Simulation summary

Within HSE06, a (100) film of Fe4Ni5 (about 11 Å thick ({110} on the underlying cubic axes)) (remark: doubtful: the run may have ended in a false, metastable or unconverged electronic or spin state) is found to have a density of states within about 0.2 eV of the Fermi energy of 0.204 states/eV per atom and a spin polarization around the Fermi energy of -11.57 %.
A neutral Al-on-Sc antisite (next to 8 Sc and 4 Sn) in Sc₆AlSn intermetallic (P4/mmm) (32-atom cell, chemical potentials of the pure elements) was studied in SevenNet-0 (machine-learned potential), where its defect formation enthalpy ΔHf equals -0.32 eV.
Within HISS, CoAgCu₄ intermetallic (P4mm) (remark: doubtful: the run may have ended in a false, metastable or unconverged electronic or spin state) is found to have a net magnetization of 0.39 μB/atom.
Within MS-B86bl, Y2PTe (P63/mmc) (remark: doubtful: it includes the strain energy of another functional's geometry) is found to have an enthalpy of formation of -1.66 eV atom⁻¹.
Within LDA, Ca₂Ag₃In₂ intermetallic (C2/m) (remark: doubtful: it includes the strain energy of another functional's geometry) is found to have an enthalpy of formation of -0.33 eV atom⁻¹.
Within r²SCAN+SOC, W substituting for Sc in Sc3RuGa3Ge2 (P31m) (1 in 9) is found to have a density of states within about 0.4 eV of the Fermi energy of 0.302 states/eV per atom.
A neutral Pd-on-Ru antisite in RuPt₄Pd₃ intermetallic (I4/mmm) (32 atoms per supercell) was studied in PBEsol, where its density of states within about 0.4 eV of the Fermi energy equals 1.461 states/eV per atom.
Within PBEsol, Pb4SnSTe4 (Cm) is found to have a separation of the closest pair of atoms of 2.919 Å.
Within PBEsol, InAlGa3Sb5 (Cm) is found to have an ω_max(Γ) of the simulation cell of 312.9 1/cm, a median ħω of optical transitions of 2.846 eV and a mixing energy relative to InAl₄Sb₅ and InGa₄Sb₅ in the Imm2 structure of 2.460 meV atom⁻¹.
Neutral O in an interstitial position in tungsten molybdenum vanadium sulfide WMo₂VS₈ (P6̄m2) (36 atoms per supercell) was studied in HSE06+D3(BJ), where its density of states within about 0.4 eV of the Fermi energy equals 0.038 states/eV per atom, its spin polarization around the Fermi energy equals 1.51 %, its net spin magnetisation per cell equals 3.025 Bohr magnetons and its maximum site-projected spin moment equals 1.086 Bohr magnetons.
A (001) film of Ca2CdO3 (about 10 Å thick ({110} on the underlying cubic axes)) was studied in HSE06, where its theoretical electronic band gap equals 2.61 eV.
Within HISS, the (101) surface of manganese iron boride Mn₂FeB₂ (P4/mbm) (7.7 Å slab) (remark: doubtful) is found to have a vacuum work function of 4.08 eV.
Within r²SCAN-L, Ta substituting for Zr (14-fold site) in Zr₅Ga₄ intermetallic (P6₃/mcm) (1 out of 20) is found to have a density of states within about 0.4 eV of the Fermi energy of 0.885 states/eV per atom.
The (010) surface of Au₅Cu intermetallic (Amm2) (5.7 Å slab) was studied in HSE06, where its density of states within about 0.2 eV of the Fermi energy equals 0.177 states/eV per atom.
Within PET-OMat-S (machine-learned potential), a neutral Co monovacancy in MnIr₂Co intermetallic (P4/mmm) (32-atom cell, chemical potentials of the pure elements) is found to have a defect formation enthalpy ΔHf of 1.89 eV.
Co substituting for Ni in Pt₃Ni intermetallic (Pmmm) (1 out of 8) was studied in PBEsol, where its lattice parameter along the a axis equals 2.720 Å, its lattice constant b equals 3.779 Å, its c-axis lattice parameter equals 5.462 Å, its average bond length at the dopant site (12 nearest neighbors) equals 2.683 Å and its volume change per atom equals 0.129 %.
Cd substituting for Hg in mercury zinc selenide HgZn₃Se₄ (Pmn2₁) (1 out of 4) was studied in HSE06, where its theoretical maximum gap around the Fermi energy equals 1.769 eV and its theoretical energy gap between occupied and unoccupied states equals 1.769 eV.
Within HISS, Nb substituting for Ta in TaPtSe₃Te (Cm) (Nb doping level: 25%) is found to have a density of states within about 0.4 eV of the Fermi energy of 0.388 states/eV per atom.
Within PBEsol, Pt substituting for Ni (site 2 of 3) in MnFe₅Ni₆ intermetallic (P4/mmm) (Pt doping level: 16.7%) is found to have a lattice parameter along the a axis of 2.529 Å, a c-axis lattice parameter of 21.13 Å, an average bond length at the dopant site (12 nearest neighbors) of 2.607 Å and a volume change per atom of 5.156 %.
Within HSE06, Ge substituting for Sn in alpha-tin monoxide (P4/nmm) (1 out of 16) (remark: doubtful: it includes the strain energy of another functional's geometry) is found to have a substitution energy E_sub of 0.50 eV.
Si substituting for Sn in VPd₉Sn₂ intermetallic (P4/mmm) (1 out of 4) was studied in PBEsol, where its substitution energy E_sub equals 0.46 eV.
Ti substituting for Al in A15 Mo₃Al (1 out of 8) was studied in PBEsol, where its substitution energy E_sub equals 0.80 eV.
Within r2SCAN, Pb substituting for Ag (site 1 of 7) in Au₃Ag₇In₂ intermetallic (P3m1) (1 out of 28) (remark: doubtful: the cells may differ in a second way, such as a distortion that only some of them made, so their differences needn't come from the stated change) is found to have a substitution energy E_sub of 0.26 eV.
Within r2SCAN, Nb₅VIrAu intermetallic (Pmm2) is found to have an enthalpy of formation of -0.28 eV atom⁻¹.